{"formula": "Ca7H12Cl2", "sg": "P-6", "xc": "DFT (r2SCAN)", "conduction-band Fröhlich electron–phonon coupling constant": 4.75, "mean polar LO phonon energy [meV]": 95}